r²SCAN predicts that HeNi4P12 in Im-3 has a density ρ of 4.26 g/cm³, an E_coh per atom of 3.79 eV/atom and a DOS at the Fermi level of 0.443 per eV per atom.